DFT results

Q: What does r2SCAN+rVV10 with HSE06 band edges give for cubic CuI (110) with a tetragonal CuInSe2 (110) overlayer?
A: The VBO (CuInSe2 − CuI) is 0.0536 eV and the CBO (CuInSe2 − CuI) is -1.76 eV.

Task: estimate the r2SCAN+rVV10 with HSE06 band edges result for Fm-3m SrO(100) on F-43m AlP(100).
Answer: VBO (SrO − AlP) -2.35 eV and CBO (SrO − AlP) 0.157 eV

Task: estimate the r2SCAN+rVV10 with HSE06 band edges result for orthorhombic NaAlF4 (010) with a SiO2 (110) (I-42d) overlayer.
Answer: VBO (SiO2 − NaAlF4) 0.553 eV and CBO (SiO2 − NaAlF4) -0.913 eV

Q: What does r2SCAN+rVV10 with HSE06 band edges give for R-3m LaCuO2(01-12) on Pm-3m BaZrO3(100)?
A: The VBO (LaCuO2 − BaZrO3) is 1.07 eV and the CBO (LaCuO2 − BaZrO3) is 0.209 eV.